C replacing As in YZnAsO (P4/nmm) was studied in r²SCAN with HSE06 band edges, where its transition level above valence band (0/-1) equals 0.01 eV and its transition level below conduction band (0/-1) equals 1.79 eV.
S vacancy in Ag2Ga2SeS3 (C2) (site 4c at 0.25 0.23 0.29) was studied in DD-RSH-CAM, where its transition level above valence band (+2/0) equals 1.12 eV, its transition level below conduction band (+2/0) equals 1.43 eV, its transition level above valence band (0/-1) equals 2.10 eV, its transition level below conduction band (0/-1) equals 0.45 eV, its transition level above valence band (-1/-2) equals 2.52 eV and its transition level below conduction band (-1/-2) equals 0.02 eV.
Within r²SCAN with HSE06 band edges, the Mg vacancy in Sr₂MgH₆ (P3̄m1) (remark: further charges may be stable) is found to have a transition level above valence band (+2/0) of 1.52 eV, a transition level below conduction band (+2/0) of 2.20 eV, a transition level above valence band (0/-2) of 2.29 eV and a transition level below conduction band (0/-2) of 1.43 eV.
The Al vacancy neighboring C replacing As in cubic aluminum arsenide was studied in r2SCAN (remark: C_As–v_Al can rearrange into a lower defect), where its transition level above valence band (-1/-2) equals 0.82 eV and its transition level above valence band (-2/-3) equals 1.11 eV.